{"formula": "BaSrSi4", "sg": "P-3m1", "case": "In_Si center (site 1 of 2), 1 of 16 replaced", "xc": "MACE-MPA-0 (machine-learned potential)", "substitutional energy [eV]": 0.28}